DFT results

* AcAg2F6 (space group C2/m): r²SCAN electrons per atom (filled shells, F 2p) 5.6, band centre from the Fermi level (filled shells, F 2p) -3.69 eV